At the HSE06@PBE level, the Zn2SSe(11-20) surface in No. 156 (7.9 Å thick film) shows a calculated band gap of 3.3 eV.
At the revPBE level, a 2D sheet of HfMo2S6 shows a work function Φ of 5.4 eV.
According to DFT (PBE), the GaAlSb2(010) surface in No. 8 (11.2 Å thick film) has an average nearest-neighbor distance of 2.768 Å, a separation of the film's two opposite outermost atomic planes of 9.281 Å and a smallest interatomic separation of 2.681 Å.
At the DFT (PBEsol) level, a 2D sheet of Bi2Sb2SeSTe4 (remark: doubtful) shows an ionization potential of 5.8 eV.
According to MACE-MPA-0 (machine-learned potential), ZnCdSnO4 in No. 26 (remark: doubtful: the cell and its end members may not have kept one structure) has an alloy formation enthalpy from the Pbam parent compounds Cd2SnO4 and Zn2SnO4 of 41.53 meV/atom.
According to r2SCAN meta-GGA, the wurtzite MgTe(11-20) surface in No. 186 (6.8 Å thick film) has a surface energy σ of 0.4 J m-2.
According to RPBE, the wurtzite CdSe(10-10) surface (11.2 Å thick film) has an EA of 4.3 eV. Experimentally, CdSe (P63mc) has an electron affinity of 4.95 eV (approximate value).
At the DFT (PBE) level, WMo in Ama2 shows a calculated band gap of 0.0 eV.